Q: What does rev-vdW-DF2 give for tetragonal Sc4ZrPd5 (101) (space group P4/mmm, tetragonal) (9.5 Å film)?
A: The workfunction is 3.71 eV.

Q: What does LDA give for the (110) surface of Ba4SrAu (space group P21/m) (10.6 Å film)?
A: The workfunction is 0.89 eV.

Task: estimate the PBEsol result for orthorhombic InAu2Sb (100) (space group Pmmn, orthorhombic) (6.6 Å film).
Answer: workfunction 4.60 eV

Task: estimate the r²SCAN result for the (001) surface of IrSiTe (space group P21/c) (8.7 Å film).
Answer: workfunction 4.76 eV

Task: estimate the HSE06 result for a (110)-oriented film of ScAuZnAl (about 9 Å thick).
Answer: workfunction 4.18 eV

Task: estimate the r²SCAN result for a (0001)-oriented film of MgAg3Zn3 (about 9 Å thick (on the ordered crystal's own axes), with Cu for the outermost Ag).
Answer: workfunction 4.42 eV

Task: estimate the LDA result for a (110)-oriented film of RhPt4 (about 9 Å thick ({210} on the underlying cubic axes)).
Answer: workfunction 5.62 eV

Q: What does PBEsol give for tetragonal TiIn3 (100) (space group I4/mmm, tetragonal) (6.2 Å film)?
A: The workfunction is 4.28 eV.

Task: estimate the LDA result for Br_Se in a sheet of NbMoS3Se (1 in 6) (remark: doubtful).
Answer: workfunction 5.85 eV

Task: estimate the r²SCAN result for a (10-10)-oriented film of chromium monogermanide (about 12 Å thick, with Sn for the outermost Ge) (remark: doubtful).
Answer: workfunction 4.25 eV

Task: estimate the PBEsol result for orthorhombic TaRu6Ga5 (010) (space group Cmmm, orthorhombic) (6.4 Å film).
Answer: workfunction 4.69 eV

Task: estimate the PBEsol result for a (110)-oriented film of Ti4RhAg (about 8 Å thick, with Au for the outermost Rh).
Answer: workfunction 4.15 eV

Task: estimate the PBEsol result for tetragonal CuZn2Al (100) (space group I4/mmm, tetragonal) (3.8 Å film).
Answer: workfunction 4.25 eV

Task: estimate the PBEsol result for the (100) surface of AgIn5Sb (space group I4mm) (4.9 Å film) (remark: doubtful: the cell's symmetry or starting geometry may have kept it from a lower structure).
Answer: workfunction 4.09 eV

Task: estimate the PBEsol result for cubic NbCr (110) (space group Pm-3m, cubic) (4.3 Å film).
Answer: workfunction 4.46 eV

Task: estimate the r²SCAN result for the (001) surface of HfTiGe (space group I4/mmm) (22.1 Å film).
Answer: workfunction 3.29 eV

Q: What does PBEsol give for hexagonal KSrSb (10-10) (space group P63/mmc, hexagonal) (5.0 Å film)?
A: The workfunction is 3.21 eV.

Task: estimate the rev-vdW-DF2 result for orthorhombic W5Ag3 (100) (space group Immm, orthorhombic) (6.7 Å film) (remark: doubtful: the cells may differ in a second way, such as a distortion that only some of them made, so their differences needn't come from the stated change).
Answer: workfunction 4.66 eV

Q: What does r²SCAN+SOC give for tetragonal HfTi2Ga2 (100) (space group P4/mbm, tetragonal) (14.4 Å film)?
A: The workfunction is 4.02 eV.

Q: What does MS1 give for the (100) surface of Mg2IrSi2 (space group P4/mbm) (9.3 Å film)?
A: The workfunction is 3.98 eV.

Task: estimate the PBEsol result for orthorhombic Sc2Pt2Ga (100) (space group Immm, orthorhombic) (4.2 Å film).
Answer: workfunction 4.06 eV

Task: estimate the PBEsol result for rhombohedral In2CoNiSb2 (11-20) (space group R3m, rhombohedral) (8.7 Å film).
Answer: workfunction 4.51 eV

Q: What does optB88-vdW give for cubic WAu (110) (space group Pm-3m, cubic) (13.6 Å film)?
A: The workfunction is 5.00 eV.

Q: What does HSE06 give for the (110) surface of V3Al (space group P4/mmm) (4.3 Å film)?
A: The workfunction is 4.83 eV.